mTASK predicts that the (100) surface of BaAg2AlSe4 in I222 (10.4 Å film) (remark: doubtful: a label or description may not fit the structure that was computed) has a N(E) within ~0.2 eV of E$_{F}$ of 0.366 states/eV per atom.